Relaxed structures from a DFT study of interstitial C near the interface of nitrided SiO2 on the polar faces of 4H-SiC

They can include metastable forms and reference structures, such as a clean host or a free molecule. Learned potentials proposed many of the starting structures, and made any amorphous part.

A periodic cell (C84H3N13O62Si122, charge +2), relaxed in r2SCAN:
284
Lattice="11.0972 0 0 -0.4268 11.089 0 -0.4669 -0.38 26.8402" pbc="T T T"
C 8.006 0.695 0.565
C 2.017 2.048 0.741
C 3.282 7.29 0.7
C 0.203 7.949 0.693
C 10.126 2.938 0.815
C 6.342 6.528 0.775
N 5.008 1.379 0.926
C 1.214 5.056 0.873
N 8.377 8.785 0.896
N 5.409 9.57 0.871
N 2.451 10.251 0.943
N 10.548 10.97 0.91
N 7.096 3.611 0.973
N 4.192 4.283 0.979
N 9.249 5.825 1.012
Si 9.739 1.133 1.336
Si 5.026 7.859 1.294
Si 1.992 8.552 1.339
Si 10.047 9.288 1.31
Si 7.109 10.003 1.271
Si 1.577 0.317 1.386
Si 6.684 1.906 1.359
Si 3.759 2.587 1.376
Si 0.76 3.333 1.445
Si 8.775 4.139 1.446
Si 5.842 4.779 1.443
Si 2.944 5.515 1.436
Si 8.052 7.079 1.421
Si 4.141 10.76 1.371
Si -0.159 6.25 1.476
C 9.689 1.135 3.231
C 6.714 1.858 3.248
C 4.993 7.778 3.206
C 1.993 8.5 3.235
C 10.128 9.241 3.221
C 7.132 10.031 3.195
C 1.581 0.377 3.267
C 3.715 2.593 3.268
C 0.748 3.336 3.306
C 8.833 4.09 3.309
C 5.858 4.832 3.307
C 2.885 5.567 3.301
C -0.117 6.29 3.325
C 7.984 7.06 3.291
C 4.144 10.736 3.257
Si 6.279 0.142 3.884
Si 3.291 0.871 3.901
Si 0.305 1.606 3.899
Si 8.411 2.355 3.898
Si 5.43 3.093 3.904
Si 2.457 3.832 3.921
Si 10.55 4.564 3.931
Si 7.559 5.332 3.929
Si 4.585 6.067 3.91
Si 1.594 6.79 3.913
Si 9.693 7.541 3.914
Si 6.701 8.3 3.867
Si 3.711 9.01 3.87
Si 0.724 9.739 3.885
Si 8.841 10.488 3.857
C 6.28 0.141 5.788
C 3.295 0.877 5.796
C 0.307 1.61 5.79
C 8.417 2.353 5.792
C 5.437 3.097 5.794
C 2.454 3.839 5.805
C 10.555 4.573 5.81
C 7.562 5.328 5.809
C 4.585 6.07 5.799
C 1.593 6.797 5.805
C 9.694 7.541 5.8
C 6.698 8.287 5.776
C 3.714 9.01 5.78
C 0.731 9.74 5.784
C 8.84 10.483 5.764
Si 1.588 0.374 6.405
Si 9.696 1.113 6.397
Si 6.711 1.863 6.416
Si 3.733 2.604 6.413
Si 0.743 3.339 6.411
Si 8.839 4.088 6.406
Si 5.857 4.829 6.42
Si 2.881 5.569 6.415
Si -0.122 6.309 6.412
Si 7.984 7.055 6.416
Si 4.998 7.792 6.418
Si 2.013 8.519 6.425
Si 10.122 9.262 6.415
Si 7.132 10.002 6.408
Si 4.146 10.734 6.415
C 1.594 0.371 8.293
C 9.7 1.109 8.281
C 6.712 1.867 8.312
C 3.74 2.608 8.298
C 0.745 3.341 8.298
C 8.837 4.094 8.281
C 5.854 4.83 8.312
C 2.883 5.571 8.299
C -0.126 6.316 8.292
C 7.988 7.053 8.312
C 4.997 7.791 8.316
C 2.013 8.521 8.33
C 10.127 9.266 8.313
C 7.132 10 8.309
C 4.144 10.736 8.321
Si -0.106 -0.101 8.937
Si 7.997 0.634 8.928
Si 5.003 1.373 8.941
Si 2.043 2.085 8.892
Si 10.103 2.844 8.865
Si 7.14 3.599 8.924
Si 4.149 4.334 8.939
Si 1.169 5.101 8.888
Si 9.273 5.812 8.925
Si 6.279 6.56 8.934
Si 8.42 8.778 8.937
Si 3.294 7.289 8.954
Si 0.3 8.028 8.951
Si 5.424 9.51 8.951
Si 2.439 10.243 8.961
C 10.099 2.842 10.72
C 8.004 0.639 10.83
C 2.056 2.076 10.767
C 7.149 3.605 10.821
C 1.17 5.112 10.754
C 9.276 5.809 10.832
C 6.28 6.566 10.831
C 8.427 8.786 10.837
C -0.094 -0.094 10.856
C 5.002 1.378 10.854
C 4.151 4.338 10.854
C 3.286 7.284 10.868
C 0.291 8.023 10.867
C 5.417 9.51 10.871
C 2.434 10.239 10.895
Si 0.741 3.343 11.156
Si 9.723 1.151 11.431
Si 6.722 1.881 11.423
Si 8.875 4.071 11.425
Si 5.875 4.838 11.438
Si 7.996 7.055 11.429
Si 7.138 10.007 11.449
Si 1.601 0.404 11.508
Si 3.715 2.615 11.461
Si 2.848 5.553 11.474
Si -0.118 6.282 11.48
Si 4.991 7.773 11.484
Si 1.991 8.501 11.5
Si 10.132 9.279 11.479
Si 4.14 10.75 11.49
C 0.747 3.334 12.887
C 9.746 1.171 13.336
C 6.717 1.887 13.3
C 5.912 4.854 13.338
C 8.001 7.061 13.301
C 7.139 10.014 13.345
C 3.71 2.643 13.413
C 8.91 4.055 13.354
C 2.831 5.521 13.415
C -0.129 6.255 13.439
C 4.974 7.757 13.408
C 1.972 8.493 13.398
C 10.13 9.301 13.401
C 4.136 10.754 13.452
C 1.599 0.43 13.566
Si 6.303 0.164 13.919
Si 0.357 1.856 13.916
Si 8.44 2.363 13.92
Si 5.483 3.157 13.927
Si 2.215 3.773 13.895
Si -0.374 4.397 13.894
Si 7.657 5.332 13.898
Si 8.844 10.547 13.934
Si 3.32 0.95 14.03
Si 4.567 5.998 13.984
Si 9.673 7.57 13.966
Si 6.71 8.27 13.973
Si 3.68 8.989 13.969
Si 1.56 6.728 14.076
Si 0.721 9.734 14.111
C 0.735 3.323 15.209
O 7.88 5.414 15.527
H 6.711 8.273 15.454
O 8.465 2.172 15.57
O 4.617 5.748 15.625
O 3.458 8.94 15.595
O 8.66 10.707 15.595
N 6.418 0.375 15.679
N 5.608 3.165 15.694
N 9.466 7.731 15.687
O 3.644 1.274 15.876
N 1.593 6.742 15.859
N 0.718 9.393 15.87
Si 8.057 0.728 16.194
Si 5.407 1.565 16.274
H 0.688 3.323 16.3
Si 2.113 8.364 16.314
Si 8.905 6.278 16.434
Si 4.939 4.505 16.6
O 10.279 5.415 16.736
Si 10.435 8.721 16.715
O 3.519 3.789 17.157
Si 0.561 6.205 17.176
Si 3.411 2.19 17.386
O 8.037 6.669 17.718
O 0.016 7.643 17.738
O 7.917 0.877 17.773
O 4.921 1.681 17.837
O 2.623 8.229 17.829
O 5.8 5.09 17.856
O 9.634 9.554 17.857
O 2.32 1.787 18.457
Si 6.707 6.285 18.534
O 1.102 5.595 18.611
O 0.073 0.584 18.728
O 5.815 7.63 18.705
O 1.92 10.313 19.122
Si 7.533 0.342 19.246
O 5.902 10.342 19.219
Si 9.873 10.38 19.214
Si 1.573 0.62 19.318
Si 2.4 8.77 19.316
Si 5.436 8.845 19.714
O 8.44 10.743 19.799
O 3.742 3.953 19.911
O 7.327 5.755 19.931
Si 0.61 6.333 20.015
O 3.851 8.83 20.024
O 7.295 1.685 20.132
O 10.062 6.199 20.086
O 1.362 7.794 20.094
C 4.321 3.238 20.541
O -0.422 9.824 20.544
O 8.9 3.825 20.694
Si 8.738 5.463 20.694
O 1.451 0.875 20.927
O 6.202 8.517 21.086
Si 7.954 2.653 21.267
O 1.121 5.611 21.382
Si 0.234 10.747 21.738
O 6.61 3.396 21.913
Si 5.278 2.576 22.149
O 8.516 5.934 22.211
O 7.632 10.409 22.202
O 5.509 1.02 22.262
O 8.646 1.825 22.456
Si 6.641 9.175 22.478
O 10.575 0.158 22.694
O 1.315 10.029 22.701
Si 9.014 0.334 23.009
O 4.085 3.103 23.01
Si 1.262 5.762 22.988
O 7.388 8.074 23.331
O 5.35 9.728 23.283
O 2.337 6.884 23.424
O 1.851 4.343 23.498
Si 7.708 6.512 23.468
Si 5.318 0.123 23.645
O 6.325 5.683 23.672
O -0.114 6.102 23.741
O 3.756 0.199 23.924
Si 2.014 10.379 24.134
Si 3.14 3.72 24.205
O 8.696 0.028 24.578
O 4.554 7.365 24.69
O 6.187 0.803 24.826
O 8.607 6.476 24.784
Si 2.947 7.521 24.78
O 4.138 4.763 24.895
Si 5.271 5.923 24.872
O 2.476 9.042 24.872
O 1.485 0.153 25.088
Si 10.106 6.04 25.11
O -0.073 2.152 25.217
O 2.613 2.557 25.16
O 8.266 2.362 25.349
O 9.984 4.459 25.472
Si 7.659 0.841 25.557
Si 1.384 1.639 25.727
Si 9.725 2.91 25.846
O 2.496 6.718 26.119
O -0.325 7.152 26.116
O 6.141 5.928 26.214
H 0.787 4.682 26.623

A periodic cell (C84H3N13O62Si122, charge +1, net moment 1 μB), relaxed in r2SCAN:
284
Lattice="11.0972 0 0 -0.4268 11.089 0 -0.4669 -0.38 26.8402" pbc="T T T"
C 8.024 0.672 0.608
C 2.019 2.035 0.723
C 3.283 7.278 0.695
C 0.205 7.93 0.68
C 10.124 2.917 0.809
C 6.346 6.511 0.765
N 5.007 1.366 0.93
C 1.214 5.042 0.862
N 8.376 8.77 0.89
N 5.411 9.559 0.867
N 2.451 10.238 0.935
N 10.549 10.956 0.903
N 7.095 3.593 0.965
N 4.191 4.27 0.97
N 9.248 5.809 1.002
Si 9.744 1.117 1.349
Si 5.027 7.846 1.282
Si 1.991 8.539 1.33
Si 10.046 9.273 1.298
Si 7.11 9.988 1.278
Si 1.578 0.306 1.373
Si 6.683 1.889 1.363
Si 3.758 2.575 1.367
Si 0.76 3.318 1.431
Si 8.774 4.123 1.435
Si 5.841 4.764 1.432
Si 2.943 5.502 1.425
Si 8.051 7.064 1.414
Si 4.141 10.748 1.365
Si -0.161 6.236 1.465
C 9.689 1.124 3.234
C 6.709 1.848 3.246
C 4.989 7.766 3.194
C 1.986 8.49 3.224
C 10.123 9.23 3.209
C 7.127 10.016 3.195
C 4.139 10.725 3.248
C 1.577 0.369 3.255
C 3.708 2.584 3.257
C 0.742 3.325 3.292
C 8.828 4.079 3.298
C 5.853 4.821 3.295
C 2.878 5.557 3.289
C -0.123 6.279 3.312
C 7.979 7.048 3.281
Si 6.273 0.132 3.878
Si 3.285 0.862 3.89
Si 0.302 1.598 3.893
Si 8.406 2.346 3.893
Si 5.422 3.083 3.896
Si 2.45 3.823 3.909
Si 10.543 4.555 3.92
Si 7.553 5.321 3.919
Si 4.579 6.056 3.898
Si 1.587 6.78 3.902
Si 9.688 7.531 3.904
Si 6.695 8.288 3.861
Si 3.704 8.999 3.859
Si 0.718 9.73 3.874
Si 8.836 10.476 3.852
C 6.269 0.135 5.776
C 3.283 0.871 5.781
C 0.296 1.606 5.779
C 8.406 2.349 5.781
C 5.425 3.092 5.781
C 2.44 3.833 5.79
C 10.542 4.568 5.796
C 7.551 5.322 5.796
C 4.573 6.062 5.783
C 1.58 6.79 5.79
C 9.682 7.535 5.787
C 6.687 8.279 5.765
C 3.702 9.002 5.764
C 0.719 9.734 5.769
C 8.83 10.477 5.753
Si 1.575 0.369 6.392
Si 9.684 1.109 6.388
Si 6.699 1.858 6.406
Si 3.719 2.599 6.4
Si 0.729 3.336 6.401
Si 8.826 4.084 6.398
Si 5.844 4.823 6.409
Si 2.867 5.563 6.403
Si -0.135 6.304 6.402
Si 7.972 7.049 6.408
Si 4.985 7.783 6.405
Si 1.999 8.512 6.411
Si 10.11 9.256 6.405
Si 7.121 9.997 6.397
Si 4.133 10.728 6.401
C 1.573 0.369 8.272
C 9.68 1.109 8.266
C 6.696 1.866 8.294
C 3.721 2.608 8.277
C 0.725 3.343 8.281
C 8.818 4.094 8.269
C 5.837 4.827 8.295
C 2.865 5.569 8.28
C -0.144 6.314 8.278
C 7.971 7.051 8.299
C 4.98 7.785 8.296
C 1.993 8.517 8.309
C 10.108 9.265 8.298
C 7.117 9.999 8.29
C 4.127 10.732 8.297
Si -0.129 -0.1 8.924
Si 7.976 0.634 8.919
Si 4.985 1.372 8.92
Si 2.021 2.085 8.873
Si 10.082 2.843 8.856
Si 7.121 3.598 8.915
Si 4.131 4.335 8.925
Si 1.151 5.102 8.877
Si 9.256 5.811 8.919
Si 6.261 6.556 8.922
Si 3.275 7.287 8.939
Si 0.279 8.028 8.94
Si 8.4 8.778 8.927
Si 5.409 9.504 8.927
Si 2.418 10.241 8.94
C 2.026 2.08 10.735
C 10.071 2.846 10.707
C 1.147 5.119 10.739
C -0.127 -0.087 10.832
C 7.975 0.644 10.818
C 4.977 1.379 10.816
C 7.125 3.608 10.808
C 4.13 4.343 10.831
C 9.255 5.813 10.823
C 6.26 6.563 10.816
C 3.262 7.286 10.846
C 8.398 8.791 10.824
C 5.4 9.504 10.826
C 0.262 8.03 10.852
C 2.407 10.241 10.854
Si 0.716 3.347 11.139
Si 9.693 1.156 11.427
Si 6.687 1.885 11.415
Si 3.687 2.616 11.431
Si 8.85 4.076 11.421
Si 5.851 4.838 11.435
Si 7.972 7.06 11.421
Si 7.105 10.014 11.44
Si 4.123 10.741 11.441
Si 1.571 0.406 11.484
Si 2.827 5.555 11.464
Si -0.139 6.289 11.476
Si 4.971 7.776 11.459
Si 1.966 8.509 11.474
Si 10.099 9.292 11.468
C 0.715 3.345 12.865
C 9.706 1.188 13.334
C 6.669 1.902 13.287
C 3.669 2.632 13.338
C 8.882 4.067 13.345
C 5.886 4.858 13.34
C 7.975 7.074 13.29
C 7.091 10.029 13.334
C 4.115 10.733 13.337
C 2.808 5.526 13.408
C -0.15 6.269 13.437
C 4.95 7.762 13.373
C 1.943 8.504 13.365
C 10.085 9.327 13.386
C 1.567 0.433 13.479
Si 6.234 0.18 13.919
Si 0.339 1.857 13.89
Si 8.388 2.379 13.915
Si 5.407 3.158 13.919
Si 2.197 3.758 13.869
Si -0.394 4.401 13.888
Si 7.637 5.346 13.897
Si 3.659 9.006 13.913
Si 8.78 10.574 13.946
Si 3.306 0.911 13.964
Si 4.545 6.015 13.969
Si 9.649 7.595 13.95
Si 6.676 8.284 13.954
Si 1.546 6.75 14.068
Si 0.689 9.762 14.06
C 0.72 3.322 15.185
H 6.671 8.272 15.436
O 7.895 5.449 15.525
O 3.456 8.966 15.541
O 3.605 1.024 15.596
O 8.361 2.22 15.563
O 4.611 5.818 15.617
O 8.517 10.765 15.591
N 6.27 0.444 15.675
N 5.378 3.162 15.685
N 9.457 7.779 15.67
N 0.693 9.447 15.817
N 1.603 6.814 15.857
Si 7.891 0.789 16.189
Si 5.04 1.524 16.203
H 0.7 3.304 16.276
Si 2.099 8.461 16.277
Si 8.929 6.319 16.419
Si 4.954 4.579 16.588
O 10.31 5.461 16.712
Si 10.429 8.783 16.689
Si 0.572 6.276 17.163
O 3.591 4.048 17.416
O 8.116 6.73 17.729
O -0.008 7.702 17.722
O 7.82 0.923 17.778
O 4.749 1.663 17.82
O 5.937 5.136 17.77
O 2.554 8.47 17.81
O 9.677 9.675 17.825
Si 3.655 2.737 18.314
Si 6.786 6.308 18.526
O 1.136 5.682 18.595
O 5.891 7.647 18.731
O 0.209 0.653 18.763
O 2.349 2.083 18.921
Si 9.945 10.477 19.192
Si 7.557 0.4 19.272
Si 2.418 8.901 19.34
O 5.983 10.34 19.324
O 2.045 10.49 19.345
Si 1.623 0.762 19.531
O 8.96 -0.173 19.782
O 4.433 3.391 19.764
Si 5.477 8.836 19.754
O 7.396 5.736 19.912
Si 0.648 6.412 20.003
O 3.887 8.822 19.996
O 10.104 6.236 20.089
O 1.38 7.884 20.075
O 7.291 1.737 20.185
O -0.417 9.833 20.524
C 4.707 2.509 20.556
O 8.993 3.826 20.708
Si 8.798 5.462 20.689
O 1.322 0.908 21.128
O 6.147 8.453 21.163
Si 8.056 2.66 21.317
O 1.169 5.684 21.361
Si 0.198 10.664 21.804
O 6.798 3.399 22.089
O 7.614 10.369 22.143
O 8.556 5.935 22.203
Si 5.461 2.539 22.26
O 8.825 1.754 22.404
Si 6.643 9.144 22.518
O 5.834 1.026 22.555
O 1.333 9.937 22.705
O 10.547 -0.096 22.837
Si 8.995 0.249 23.005
Si 1.32 5.756 22.966
O 4.205 3.046 23.062
O 7.459 8.07 23.347
O 1.949 4.333 23.404
O 2.359 6.898 23.436
O 5.407 9.683 23.411
Si 7.743 6.501 23.46
O 6.344 5.697 23.664
O -0.059 6.03 23.748
Si 5.368 0.077 23.787
O 3.779 0.175 23.838
Si 2.048 10.353 24.109
Si 3.202 3.694 24.166
O 8.572 -0.035 24.555
O 4.578 7.354 24.724
O 8.64 6.431 24.775
Si 2.973 7.519 24.792
O 4.155 4.761 24.898
Si 5.294 5.91 24.868
O 2.535 9.05 24.896
O 1.531 0.145 25.062
O 6.088 0.688 25.097
O 2.602 2.573 25.139
Si 10.136 5.99 25.099
O -0.082 2.097 25.208
O 8.257 2.3 25.35
O 9.986 4.41 25.466
Si 7.634 0.789 25.613
Si 1.397 1.627 25.702
Si 9.719 2.862 25.836
O 2.493 6.711 26.117
O -0.313 7.117 26.107
O 6.17 5.903 26.21
H 0.79 4.664 26.612

A periodic cell (C84H3N13O62Si122, charge +2), relaxed in HSE06:
284
Lattice="11.0972 0 0 -0.4268 11.089 0 -0.4669 -0.38 26.8402" pbc="T T T"
C 8.01 0.694 0.581
C 3.284 7.295 0.711
C 0.199 7.944 0.699
C 2.021 2.05 0.76
C 10.127 2.938 0.839
C 6.339 6.532 0.785
C 1.214 5.057 0.894
N 8.377 8.786 0.919
N 5.409 9.571 0.896
N 10.549 10.969 0.932
N 5.011 1.379 0.95
N 7.097 3.611 0.995
N 4.194 4.284 1.002
N 9.247 5.825 1.037
N 2.452 10.25 0.965
Si 5.025 7.862 1.318
Si 10.047 9.286 1.328
Si 7.109 10.003 1.292
Si 1.578 0.316 1.404
Si 9.741 1.131 1.355
Si 6.686 1.906 1.377
Si 3.763 2.588 1.397
Si 8.05 7.08 1.44
Si 1.99 8.551 1.355
Si 4.142 10.761 1.395
Si 0.763 3.333 1.465
Si 8.774 4.14 1.468
Si 5.843 4.781 1.461
Si 2.946 5.518 1.452
Si -0.162 6.25 1.495
C 9.69 1.135 3.246
C 4.992 7.779 3.224
C 1.992 8.5 3.249
C 10.129 9.241 3.235
C 7.132 10.032 3.211
C 1.582 0.378 3.283
C 6.716 1.858 3.263
C 3.716 2.593 3.285
C 0.749 3.336 3.323
C 8.833 4.09 3.327
C 5.859 4.834 3.322
C 2.885 5.569 3.316
C -0.118 6.291 3.341
C 7.982 7.061 3.307
C 4.144 10.737 3.275
Si 6.279 0.143 3.898
Si 3.291 0.872 3.915
Si 0.305 1.606 3.911
Si 8.411 2.355 3.911
Si 5.431 3.093 3.915
Si 2.458 3.834 3.933
Si 10.551 4.564 3.943
Si 7.559 5.333 3.942
Si 4.585 6.068 3.923
Si 1.593 6.791 3.926
Si 9.693 7.542 3.926
Si 6.7 8.302 3.881
Si 3.709 9.01 3.883
Si 0.724 9.739 3.897
Si 8.841 10.487 3.869
C 6.279 0.142 5.797
C 3.295 0.878 5.806
C 0.307 1.61 5.799
C 8.417 2.353 5.801
C 5.438 3.098 5.802
C 2.454 3.839 5.814
C 10.555 4.573 5.819
C 7.562 5.329 5.818
C 4.585 6.07 5.808
C 1.592 6.797 5.813
C 9.693 7.542 5.808
C 6.697 8.288 5.785
C 3.713 9.011 5.789
C 0.731 9.74 5.791
C 8.84 10.482 5.772
Si 1.587 0.373 6.41
Si 9.696 1.112 6.402
Si 6.711 1.863 6.422
Si 3.733 2.604 6.418
Si 0.743 3.339 6.416
Si 8.839 4.088 6.41
Si 5.856 4.83 6.425
Si 2.881 5.57 6.42
Si -0.123 6.31 6.416
Si 7.983 7.056 6.421
Si 4.997 7.793 6.424
Si 2.012 8.519 6.431
Si 10.122 9.262 6.42
Si 7.131 10.002 6.414
Si 4.145 10.734 6.421
C 1.593 0.37 8.294
C 9.699 1.108 8.282
C 6.711 1.867 8.314
C 3.74 2.609 8.299
C 0.745 3.341 8.301
C 8.835 4.094 8.281
C 5.853 4.83 8.314
C 2.883 5.571 8.3
C -0.127 6.316 8.292
C 7.987 7.053 8.314
C 4.996 7.791 8.319
C 2.012 8.521 8.332
C 10.127 9.267 8.315
C 7.131 10 8.311
C 4.143 10.736 8.324
Si -0.107 -0.101 8.937
Si 7.996 0.634 8.927
Si 5.003 1.373 8.94
Si 2.043 2.084 8.889
Si 10.101 2.843 8.861
Si 7.139 3.599 8.922
Si 4.148 4.334 8.939
Si 1.169 5.103 8.884
Si 9.273 5.812 8.924
Si 6.278 6.56 8.932
Si 0.299 8.028 8.95
Si 8.42 8.778 8.935
Si 3.293 7.289 8.954
Si 5.423 9.509 8.951
Si 2.438 10.243 8.962
C 10.096 2.841 10.712
C 1.169 5.114 10.747
C 8.003 0.639 10.824
C 5 1.378 10.848
C 2.057 2.073 10.76
C 7.148 3.606 10.815
C 4.15 4.338 10.849
C 9.276 5.808 10.826
C 6.279 6.566 10.826
C 8.426 8.786 10.831
C -0.095 -0.094 10.852
C 3.285 7.284 10.863
C 0.289 8.022 10.861
C 5.415 9.51 10.866
C 2.432 10.238 10.89
Si 0.74 3.343 11.135
Si 9.722 1.15 11.421
Si 6.721 1.881 11.412
Si 8.875 4.07 11.416
Si 5.874 4.838 11.43
Si 7.996 7.055 11.419
Si 7.137 10.007 11.438
Si 1.6 0.404 11.504
Si 3.714 2.615 11.453
Si 2.846 5.553 11.467
Si -0.119 6.282 11.472
Si 4.99 7.772 11.477
Si 1.989 8.5 11.491
Si 10.13 9.279 11.47
Si 4.138 10.75 11.482
C 0.746 3.334 12.864
C 9.746 1.171 13.323
C 6.715 1.888 13.287
C 8.911 4.053 13.34
C 5.913 4.854 13.326
C 8.001 7.062 13.287
C 7.138 10.013 13.329
C 3.708 2.645 13.4
C 2.828 5.519 13.404
C -0.131 6.253 13.427
C 4.973 7.755 13.397
C 1.969 8.491 13.386
C 10.129 9.301 13.388
C 4.133 10.753 13.439
C 1.598 0.43 13.551
Si 6.302 0.164 13.9
Si 0.356 1.857 13.892
Si 8.438 2.361 13.905
Si 5.481 3.158 13.912
Si 2.21 3.772 13.873
Si -0.374 4.394 13.873
Si 7.661 5.332 13.882
Si 8.841 10.547 13.918
Si 3.32 0.952 14.014
Si 4.565 5.994 13.971
Si 9.673 7.569 13.952
Si 6.709 8.27 13.955
Si 3.677 8.987 13.954
Si 1.557 6.726 14.064
Si 0.72 9.732 14.093
C 0.73 3.322 15.177
H 6.715 8.275 15.436
O 7.892 5.415 15.506
O 8.462 2.169 15.551
O 4.613 5.736 15.609
O 3.451 8.936 15.578
O 8.653 10.707 15.575
N 6.416 0.375 15.655
N 5.606 3.164 15.677
N 9.467 7.731 15.673
N 1.587 6.74 15.845
N 0.717 9.39 15.847
O 3.649 1.279 15.852
Si 8.052 0.726 16.171
Si 5.404 1.563 16.247
H 0.681 3.319 16.266
Si 2.105 8.362 16.291
Si 8.908 6.279 16.417
Si 4.941 4.5 16.587
O 10.281 5.418 16.722
Si 10.441 8.721 16.696
O 3.528 3.78 17.149
Si 0.558 6.209 17.164
Si 3.419 2.183 17.366
O 7.91 0.872 17.748
O 8.033 6.665 17.695
O 0.015 7.644 17.721
O 4.924 1.67 17.808
O 5.8 5.091 17.84
O 2.609 8.239 17.806
O 9.666 9.568 17.841
O 2.324 1.771 18.427
Si 6.711 6.279 18.521
O 1.092 5.599 18.602
O 0.071 0.6 18.728
O 5.824 7.622 18.708
O 1.911 10.311 19.118
Si 7.532 0.33 19.218
O 5.901 10.334 19.191
Si 9.88 10.389 19.203
Si 1.574 0.622 19.307
Si 2.393 8.77 19.296
Si 5.433 8.844 19.7
O 8.433 10.723 19.766
O 7.34 5.748 19.912
O 3.65 3.906 19.952
Si 0.608 6.334 20.01
O 3.846 8.825 19.993
O 7.3 1.665 20.113
O 10.064 6.186 20.092
O 1.356 7.795 20.074
O -0.42 9.854 20.543
C 4.261 3.224 20.58
O 8.896 3.808 20.674
Si 8.739 5.445 20.686
O 1.463 0.892 20.912
O 6.183 8.543 21.082
Si 7.946 2.64 21.244
O 1.123 5.631 21.385
Si 0.238 10.778 21.733
O 6.6 3.388 21.872
Si 5.283 2.571 22.165
O 8.508 5.897 22.206
O 7.674 10.388 22.197
O 5.519 1.02 22.281
O 8.621 1.82 22.446
Si 6.66 9.175 22.47
O 10.582 0.202 22.685
O 1.313 10.066 22.704
Si 9.019 0.341 23.005
Si 1.271 5.757 22.991
O 4.119 3.097 23.056
O 7.399 8.053 23.296
O 5.394 9.738 23.301
O 2.332 6.881 23.443
O 1.883 4.338 23.466
Si 7.716 6.497 23.462
Si 5.336 0.121 23.663
O 6.331 5.681 23.697
O -0.097 6.073 23.765
O 3.776 0.182 23.935
Si 2.016 10.39 24.138
Si 3.152 3.728 24.218
O 8.696 0.038 24.572
O 4.55 7.375 24.683
O 6.195 0.804 24.846
O 8.623 6.48 24.771
Si 2.945 7.528 24.79
O 4.132 4.785 24.908
Si 5.268 5.939 24.884
O 2.455 9.042 24.866
O 1.503 0.174 25.096
Si 10.111 6.036 25.125
O -0.066 2.164 25.245
O 2.607 2.583 25.18
O 8.277 2.359 25.371
O 9.976 4.463 25.506
Si 7.669 0.84 25.569
Si 1.391 1.652 25.746
Si 9.729 2.913 25.873
O 2.515 6.743 26.143
O -0.332 7.145 26.14
O 6.12 5.953 26.235
H 0.781 4.68 26.645
